First-principles data

With DFT-r2SCAN, we obtain for half-Heusler TaFeSb a B_0 of 190 GPa, a modulus of elasticity in shear of 99 GPa and a Young's modulus of elasticity of 253 GPa. With DFT-r2SCAN, we obtain for Rb₂Ba₂CeO₅ (C2, No. 5) a B_0 of 49 GPa, a modulus of elasticity in shear of 24 GPa and a Young's modulus of elasticity of 62 GPa. With r2SCAN+rVV10, we obtain for In₄Ge₅Se₄Br₂ (R3̄m, No. 166) a B_0 of 31 GPa, a modulus of elasticity in shear of 18 GPa and a Young's modulus of elasticity of 44 GPa. Calculations on Pd3ZnIn2 (P-3m1) with DFT-r2SCAN yield a B_0 of 140 GPa, a modulus of elasticity in shear of 28 GPa and a Young's modulus of elasticity of 78 GPa.